{"compound": "intermetallic Cu₁₀AlIn", "space_group": "P6̄2m", "method": "optB86b-vdW+SOC", "electronic density of states near the Fermi level (within about 0.4 eV) [states/eV per atom]": 0.284}
{"compound": "Zr₅PbSe₈ (zirconium lead selenide)", "space_group": "C2/m", "method": "DFT-HSE06", "electronic density of states near the Fermi level (within about 0.4 eV) [states/eV per atom]": 0.406}
{"compound": "Hf3NbO8", "space_group": "P-4m2", "method": "MS2", "remark": "doubtful: the average over energy may be far from the value at the Fermi level itself, and can even change the other way", "electronic density of states near the Fermi level (within about 0.4 eV) [states/eV per atom]": 0.306}
{"compound": "SnMoS₄ (tin molybdenum sulfide)", "space_group": "I4₁md", "method": "DFT-PBEsol", "electronic density of states near the Fermi level (within about 0.4 eV) [states/eV per atom]": 0.541}
{"compound": "intermetallic Y₃Ni₄Pb₄", "space_group": "Immm", "method": "DFT-PBEsol", "electronic density of states near the Fermi level (within about 0.4 eV) [states/eV per atom]": 0.701}
{"compound": "BaSrZrTaO6", "space_group": "P42/mmc", "method": "r2SCAN+D3(BJ)-ATM", "electronic density of states near the Fermi level (within about 0.4 eV) [states/eV per atom]": 0.194, "energy relative to the F4̄3m ordering [meV atom⁻¹]": -2.487}
{"compound": "NbS₂ (niobium disulfide)", "space_group": "P6₃/mmc", "system": "lattice fixed to that of NbSe₂", "method": "rev-vdW-DF2", "electronic density of states near the Fermi level (within about 0.4 eV) [states/eV per atom]": 0.647}
{"compound": "intermetallic CrCo₂Ni₉", "space_group": "P4/mmm", "method": "HISS", "electronic density of states near the Fermi level (within about 0.4 eV) [states/eV per atom]": 0.279, "spin polarization ratio near the Fermi energy [%]": -24.55, "maximum atom-resolved spin moment [Bohr magnetons]": 2.932}
{"compound": "MoPt₄Se₁₀ (molybdenum platinum selenide)", "space_group": "C2/m", "method": "rev-vdW-DF2", "electronic density of states near the Fermi level (within about 0.4 eV) [states/eV per atom]": 0.415, "spin polarization ratio near the Fermi energy [%]": 8.98, "maximum atom-resolved spin moment [Bohr magnetons]": 0.886}
{"compound": "HfZr5C3N3", "space_group": "Cm", "system": "-3.6% biaxial strain in the (001) plane, other dimensions held", "method": "DFT (LDA)", "electronic density of states near the Fermi level (within about 0.4 eV) [states/eV per atom]": 0.294}
{"compound": "Co₂C (dicobalt carbide)", "space_group": "Pbcn", "method": "DFT-HSE06", "electronic density of states near the Fermi level (within about 0.4 eV) [states/eV per atom]": 0.548}
{"compound": "intermetallic Ag₂CuAu₉", "space_group": "C2/m", "system": "biaxial ε∥ = +1.5%, (100) plane", "method": "r2SCAN+SOC", "electronic density of states near the Fermi level (within about 0.4 eV) [states/eV per atom]": 0.263}